At the r2SCAN+rVV10 level, Rb4Fe2S5 [P-1] shows a C24 of -1.0 GPa, a C25 of -7.0 GPa, a C26 of 4.0 GPa, a C34 of 5.5 GPa, a C35 of -2.3 GPa and a C36 of 4.0 GPa.

At the r2SCAN shifted to the HSE06 gap level, tetragonal BeSnN2 (beryllium tin nitride) [I-42d, no. 122] shows a computed onset energy in excess of the band gap Eg of 0.02 eV, an absorption threshold for vertical transitions at α = 10 μm⁻¹ of 3.32 eV, a direct absorption coefficient at 589 nm of 0.00 per μm and a limiting efficiency of a 0.5-micrometre-thick solar cell based on the direct absorption spectrum of 12.8 %.

According to r2SCAN meta-GGA, tetragonal CrRh6Zn intermetallic [P4/mmm, no. 123] has a Cr 3d PDOS at EF (states/eV/Cr atom) of 1.05, a Rh 4d PDOS at EF (states/eV/Rh atom) of 1.10 and a Zn 3d PDOS at EF (states/eV/Zn atom) of 0.033.

At the r2SCAN meta-GGA level, Y2CoAgC [P4/mmm] shows an imaginary part of the dielectric constant due to interband transitions at 0.5 eV of 50, an imaginary part of the dielectric constant due to interband transitions at 0.75 eV of 28, an imaginary part of the dielectric constant due to interband transitions at 1 eV of 20, an imaginary part of the dielectric constant due to interband transitions at 1.25 eV of 18, an imaginary part of the dielectric constant due to interband transitions at 1.5 eV of 15 and an imaginary part of the dielectric constant due to interband transitions at 2 eV of 13.

At the r2SCAN meta-GGA level, rhombohedral ordered AgGa0.5Al0.5 [R3m, no. 160] shows a mean atoms-in-molecules (AIM) charge on Ag of -0.44 e, a mean atoms-in-molecules (AIM) charge on Ga of 0.10 e and a mean atoms-in-molecules (AIM) charge on Al of 0.78 e.

At the r2SCAN meta-GGA level, hexagonal La3NiGa3Ge2 (lanthanum nickel gallium germanide) [P-62m, no. 189] shows an EFG Vzz (La) of 6.30 ×10²¹ V/m², a ηQ(La) of 0.60, an absolute value of eQV_zz/h at the lanthanum nucleus of 31.4 MHz, a highest La NQR frequency of 6.47 MHz, an EFG Vzz (Ni) of 1.58 ×10²¹ V/m² and a ηQ(Ni) of 0.00.

At the HSE06 hybrid DFT level, orthorhombic BaNiPaS3 (barium nickel protactinium sulfide) [Cmcm, no. 63] shows a computed direct gap Eg^dir of 0.59 eV.

According to r2SCAN meta-GGA, SrMo2O4(PO4)2 [P21/c] has an effective mass of electrons of 12.00 m0.